First-principles data

Compound & Space group & Method & Remark & Highest-frequency Γ mode without LO–TO splitting [cm⁻¹] \\
\hline
ScPt2Ag & P4/mmm & PBEsol & without LO-TO splitting & 254 \\